DFT results

At the HSE06 on r2SCAN geometries level, a Zn atom (bonded to 4 O; 3.38 Å from the defect) at an O vacancy holding one H (charge +1; as H on metal; the missing O was bonded to 1 In, 2 Ga and 1 Zn; nearest metals Ga at 1.7 Å, In at 2.5 Å, Ga at 2.6 Å, Zn at 2.7 Å and Ga at 3.4 Å) in low-density non-crystalline InGaZnO₄ (mass density 5.53 g/cm³) (remark: such values missed their lab check; a learned potential made the glass) shows a QCC C_Q for Zn-67 of -23.8 MHz.